First-principles data

pristine W(110), HfI4 adsorbed on a full inhibitor layer of bis(dimethylamino)dimethylsilane (bound by SiMe2(NMe2)2 → SiC4H12N* + C2H6N*; 1.3 per nm²), less one molecule per cell,, supercell area of 1.48 nm²; r2SCAN+rVV10; minimum Hf(molecule)–W(surface) distance: 2.79 Å; vertical distance of the precursor's Hf above the undisturbed layer's highest heavy atom: -1.3 Å; total Bader charge of the adsorbed molecule: -0.55 e